Computed values

Calculations on trigonal AlSiSb (P3m1) with r2SCAN yield an energy of formation of 0.0 eV/atom. Calculations on tetragonal Ni6SnMn (P4/mmm) (2/2 SL) with WC yield a density of states within about 0.4 eV of the Fermi level of 0.990 states/eV per atom, a spin polarisation near the Fermi level of 7.19 % and a largest spin moment on one atom of 3.176 μB. With r²SCAN+rVV10, we obtain for orthorhombic TlRbF2 (Pmma) (4/4 SL) a volume of 22 Å³/atom. With PBEsol, we obtain for rhombohedral Sn2Nb3Hf3 (R32) (1/1 SL) an energy of formation of -0.2 eV/atom. With r2SCAN, we obtain for tetragonal Ag2BaAs2 (I4/mmm) an energy of formation of -0.6 eV/atom. With rVV10, we obtain for Fe3Pd2Pt2Ni (P4/nmm) (2 + 2 superlattice) a density of states within about 0.4 eV of the Fermi level of 0.907 states/eV per atom, a spin polarisation near the Fermi level of -53.54 %, a largest spin moment on one atom of 3.167 μB, a magnetocrystalline anisotropy (positive for an easy axis) of 0.439 meV/atom, a magnetocrystalline anisotropy per volume (positive for an easy axis) of 4.989 MJ/m³ and an orbital moment of the most magnetic element of 0.078 μB. With PET-MAD-S 1.6 (machine-learned potential), we obtain for tetragonal Cu2AgI2Br2 (P-42m) (2/2 SL) a shear modulus (Hill average) of 6.47 GPa, a Young's modulus (Hill average) of 17.59 GPa, an elastic constant C11 of 28.33 GPa, an elastic constant C12 of 20.43 GPa, an elastic constant C13 of 17.60 GPa and an elastic constant C33 of 23.34 GPa. With PBEsol, we obtain for rhombohedral GaAgCuRuSc4 (R3m) (1/1 SL) an energy of formation of -0.5 eV/atom. With HSE06, we obtain for tetragonal In2Mg4Rh3Pt3 (P4/mmm) (1/1 SL) an energy of formation of -0.8 eV/atom. Calculations on tetragonal Ag2BaSbAs (P4/mmm) (2/2 SL) with r2SCAN yield a density of states within about 0.4 eV of the Fermi level of 0.317 states/eV per atom. Calculations on Rb2K2AgAuP2 (C2) (1 + 1 superlattice) with PBEsol+D3(BJ) yield a mean electron mass of 0.35 m_e. Calculations on monoclinic ordered TiWS2.5Se1.5 (Cm) with LDA (remark: doubtful: it includes the strain energy of another functional's geometry) yield an energy of formation of -1.0 eV/atom. With PBEsol, we obtain for HfZrB (P2/m) (1 + 1 superlattice) a density of states within about 0.4 eV of the Fermi level of 0.617 states/eV per atom. With r2SCAN, we obtain for tetragonal Pt3SrC (P4mm) an energy of formation of -0.3 eV/atom. Calculations on tetragonal Ni2Co2Fe (P4/n) (2/2 SL) with MEAM (force field) yield a bulk modulus of 200 GPa. Calculations on YScN2 (P4/mmm) (3 + 3 superlattice) with PBEsol yield a bulk modulus of 184 GPa. Calculations on hexagonal MoN2 (P-6m2) with RPA@r²SCAN yield an energy of formation of -0.2 eV/atom. Calculations on orthorhombic InScAg2S4 (P2221) (2/2 SL) with HLE17 yield a mean electron mass of 0.53 m_e. With HISS, we obtain for orthorhombic SnCoCuAg (Pmmm) a volume of 15 Å³/atom. With r2SCAN, we obtain for rhombohedral BiCs2SbS4 (R3m) (1/1 SL) an energy of formation of -0.8 eV/atom. Calculations on monoclinic ordered RhSn0.5Si0.5S (P21) (2/2 SL) with HSE06 yield a calculated band gap of 0.3 eV. With HSE06, we obtain for monoclinic ordered CaZn0.5Cd0.5P (Cm) (1/1 SL) a median energy of the optical transitions of 4.186 eV. Calculations on orthorhombic CuMg2Sr (Cmcm) with r2SCAN yield a volume of 25 Å³/atom. Calculations on trigonal AlCsAsH (P3m1) with HSE06 yield an energy of formation of -0.5 eV/atom. With MS-PBEl, we obtain for TiPtSi2 (Cmcm) a calculated band gap of 0.0 eV. With optB88-vdW, we obtain for orthorhombic ordered IrSn0.5Ge0.5 (Pmma) (1/1 SL) (remark: doubtful: it includes the strain energy of another functional's geometry) an energy of formation of -0.2 eV/atom. With PBEsol, we obtain for tetragonal VZn2Se4 (I-4) a net moment of 0.1 μB/atom. Calculations on LuGe (Cmcm) with PBEsol yield a density of states within about 0.4 eV of the Fermi level of 0.440 states/eV per atom. Calculations on tetragonal V2BiInO8 (I-4) (1/1 SL) with SevenNet-0+D3(BJ) (machine-learned potential) yield a volume of 12 Å³/atom. With TM, we obtain for tetragonal ordered Sr0.5Ca0.5RhO (P-4m2) (1/1 SL) a density of states within about 0.4 eV of the Fermi level of 0.732 states/eV per atom. With rev-vdW-DF2, we obtain for BaSrAt4 (P-3m1) (2 + 2 superlattice) a volume of 51 Å³/atom. With HSE06, we obtain for monoclinic TaHfTeSSe2 (Pm) (2/2 SL) a density of states within about 0.4 eV of the Fermi level of 0.361 states/eV per atom.